DFT results

Mn_{Zr} in monoclinic zirconia (P2_1/c) (charge 0, spin 3/2, about C1 symmetry, nucleus: Zr with 7 O at 2.04 to 2.26 Å, 3.12 Å from the atom with the most spin) was studied in DD-PBE0 on HSE06 geometries (remark: hardly checked against measurements for such a metal; the isotropic part lacks core polarization), where its axial hyperfine parameter b of ⁹¹Zr (defined by A∥ = a + 2b) equals -0.70 MHz.

Within HSE, the La_{Zr}-W_{Hf} associate in HZO (Pc) (polar orthorhombic phase, Hf and Zr in alternate (001) planes, charge 0, spin 1/2, about C1 symmetry, nucleus: Zr with 7 O at 2.03 to 2.26 Å, 3.46 Å from the atom with the most spin) (remark: hardly checked against measurements for such a metal; the isotropic part lacks core polarization) is found to have an axial hyperfine parameter b of ⁹¹Zr (defined by A∥ = a + 2b) of -0.67 MHz.